DFT results

Li-Ta-Ir-Al compound Li₂Ta₂Ir₃Al (R3m) by DFT-PBE => crystal density 13.77 g/cm^3, energy relative to competing phases 26 meV per atom, cohesive energy of the solid 6.17 eV atom⁻¹
rubidium indium hydride (RbInH₂) (Pmma) by DFT-r2SCAN => crystal density 3.68 g/cm^3, energy relative to competing phases 32 meV per atom, cohesive energy of the solid 2.16 eV atom⁻¹
Li-Sr compound Li₂Sr (P6₃/mmc) by DFT-r2SCAN => crystal density 1.71 g/cm^3, energy relative to competing phases -1 meV per atom, cohesive energy of the solid 1.66 eV atom⁻¹, density of states at the Fermi level 0.64 per eV per atom
titanium aluminum silicide (Ti₂Al₅Si) (P4̄m2) by DFT-r2SCAN => crystal density 3.55 g/cm^3, energy relative to competing phases -4 meV per atom, cohesive energy of the solid 4.44 eV atom⁻¹, density of states at the Fermi level 0.27 per eV per atom
VW2S4Cl2 (P-3m1) by r2SCAN+rVV10 => crystal density 6.10 g/cm^3, energy relative to competing phases 42 meV per atom, cohesive energy of the solid 5.23 eV atom⁻¹
Gd-Pt-In compound Gd₂Pt₁₅In₃ (R3̄m) by DFT-r2SCAN => crystal density 17.81 g/cm^3, energy relative to competing phases 21 meV per atom, cohesive energy of the solid 5.67 eV atom⁻¹, density of states at the Fermi level 0.78 per eV per atom
potassium molybdate(VI) (P3̄m1) by DFT-r2SCAN => crystal density 3.00 g/cm^3, energy relative to competing phases 31 meV per atom, cohesive energy of the solid 4.92 eV atom⁻¹; vs measured: K2MoO4 (monoclinic, C2/m): density 3.105 g/cm³ (X-ray powder diffraction)
silver iridium oxide (Ag₃IrO₄) (P1̄) by DFT-r2SCAN => crystal density 8.78 g/cm^3, cohesive energy of the solid 3.81 eV atom⁻¹, density of states at the Fermi level 0.106 per eV per atom
calcium acetylide (I4/mmm) by DFT-r2SCAN => crystal density 2.23 g/cm^3, energy relative to competing phases 94 meV per atom, cohesive energy of the solid 5.91 eV atom⁻¹; vs measured: density 2.22 g/cm³ (C11 tetragonal)
manganese difluoride (Pmn2₁) by r2SCAN+U => crystal density 4.34 g/cm^3; vs measured: MnF2 (P42/mnm): density 3.98 g/cm³ (single crystal)
strontium indium tantalum oxide (Sr₂InTaO₆) (I4/m) by DFT-r2SCAN => crystal density 7.01 g/cm^3, energy relative to competing phases 7 meV per atom, cohesive energy of the solid 6.07 eV atom⁻¹
scandium hydride (Sc₂H) (Pn3̄m) by DFT-PBE => crystal density 2.93 g/cm^3, cohesive energy of the solid 3.79 eV atom⁻¹, density of states at the Fermi level 1.27 per eV per atom
Sm7Rh3 (P63mc) by DFT-PBE => crystal density 8.26 g/cm^3, energy relative to competing phases -1 meV per atom, density of states at the Fermi level 0.93 per eV per atom
lithium copper palladium oxide (Li₄Cu₂PdO₅) (Pmmm) by DFT-r2SCAN => crystal density 4.45 g/cm^3, energy relative to competing phases 38 meV per atom, cohesive energy of the solid 4.06 eV atom⁻¹
rubidium yttrium tin selenide (Rb₂Y₂SnSe₅) (P2₁/m) by r2SCAN+rVV10 => crystal density 4.50 g/cm^3, energy relative to competing phases 43 meV per atom, cohesive energy of the solid 4.42 eV atom⁻¹
YAcS3 (Pnma) by DFT-r2SCAN => crystal density 5.57 g/cm^3, energy relative to competing phases 21 meV per atom, cohesive energy of the solid 5.78 eV atom⁻¹
magnesium zirconium hydride (MgZr₂H₆) (R3̄m) by DFT-PBE => crystal density 4.34 g/cm^3, energy relative to competing phases -22 meV per atom, cohesive energy of the solid 3.52 eV atom⁻¹, density of states at the Fermi level 0.14 per eV per atom
Y₂CI₂ (R3̄m) by r2SCAN+rVV10 => crystal density 5.47 g/cm^3, energy relative to competing phases -7 meV per atom, cohesive energy of the solid 5.07 eV atom⁻¹
calcium indium telluride (Ca₄In₂Te₅) (R3̄m) by DFT-r2SCAN => crystal density 4.77 g/cm^3, energy relative to competing phases 27 meV per atom, cohesive energy of the solid 3.69 eV atom⁻¹
La₂SbI₂ (P3̄m1) by DFT-r2SCAN => crystal density 5.29 g/cm^3, energy relative to competing phases -55 meV per atom, cohesive energy of the solid 4.25 eV atom⁻¹, density of states at the Fermi level 0.38 per eV per atom
vanadium rhenium chloride (VReCl₆) (P1̄) by r2SCAN+U+rVV10 => crystal density 4.15 g/cm^3
Y2Co2Ni15 (P63/mmc) by DFT-r2SCAN => crystal density 8.36 g/cm^3, energy relative to competing phases 27 meV per atom, cohesive energy of the solid 4.77 eV atom⁻¹, density of states at the Fermi level 1.03 per eV per atom
P2BrCl7 (P21) by r2SCAN+D4 => crystal density 2.21 g/cm^3, energy relative to competing phases 26 meV per atom
Mn2GeO5 (C2/c) by r2SCAN+U+rVV10 => crystal density 5.46 g/cm^3, energy relative to competing phases 60 meV per atom